We ran r2SCAN+rVV10 on Pt₂MnAsF₃ (space group Imma, No. 74) and found that its E$_{form}$ is -1.7 eV per atom. We ran r2SCAN+rVV10 on ZrAl$_2$S$_5$ (space group No. 160) and found that its E$_{form}$ is -1.4 eV per atom. We ran r2SCAN+rVV10 on BiCu$_2$ (space group No. 225) and found that its E$_{form}$ is 0.4 eV per atom. We ran r2SCAN+rVV10 on Ag$_2$CuO$_4$Se (space group No. 2) and found that its E$_{form}$ is -0.6 eV per atom. As measured, FeO (wustite, Fm-3m) has a formation enthalpy of -63.7 kcal/mol (298 K). We ran r2SCAN+U on FeO (space group No. 14) and found that its E$_{form}$ is -1.4 eV per atom. We ran r²SCAN on AlGaInMnTi$_4$ (space group No. 47) and found that its E$_{form}$ is -0.3 eV per atom. When Ni$_2$YC$_2$ (space group No. 6) is calculated with r²SCAN, the E$_{form}$ is -0.3 eV per atom. We ran r²SCAN on ZrCa$_3$O$_5$ (space group No. 26) (without spin polarization) and found that its E$_{form}$ is -3.4 eV per atom. We ran r²SCAN on GaAuSiO$_5$ (space group No. 51) and found that its E$_{form}$ is -1.7 eV per atom. When RhMn$_2$Ge (space group No. 119) is calculated with r²SCAN, the E$_{form}$ is -0.4 eV per atom. We ran r2SCAN+rVV10 on PtO$_7$N$_2$ (space group No. 14) and found that its E$_{form}$ is -0.3 eV per atom. We ran r2SCAN+rVV10 on ScC$_6$N$_9$ (space group No. 155) (without spin polarization) and found that its E$_{form}$ is 0.0 eV per atom. When MnIr2O5 (space group Pmn21) is calculated with r2SCAN+U, the E$_{form}$ is -1.3 eV per atom. When Hf$_3$P$_2$S$_3$ (space group No. 12) (without spin polarization) is calculated with r2SCAN+rVV10, the E$_{form}$ is -1.4 eV per atom. When Rb$_2$SiP$_2$ (space group No. 72) is calculated with LAK, the E$_{form}$ is -0.6 eV per atom. When Al$_3$SrGe$_2$ (space group No. 129) is calculated with r²SCAN, the E$_{form}$ is -0.3 eV per atom.